DFT results

Within r2SCAN, Ce5Hf2O12 (11-2) (#12) is found to have a surface energy of 0.9 J/m².